Task: estimate the HSE06 on r²SCAN geometries result for an In atom (bonded to 5 O and 1 H; to 6 O without the defect; 1.83 Å from the defect) at interstitial H (charge -1; as H on metal; nearest metals Zn at 1.6 Å, In at 1.8 Å, Zn at 3.0 Å, Ga at 3.2 Å and In at 3.3 Å) in amorphous InGaZnO4 (cooled at 270 K/ps) (remark: such values missed their lab check, which had only other elements; a learned potential made the glass; usually not the lowest form at this charge; includes a lasting rearrangement of the glass).
Answer: ¹¹⁵In quadrupole coupling C_Q (eQV_zz/h) 176 MHz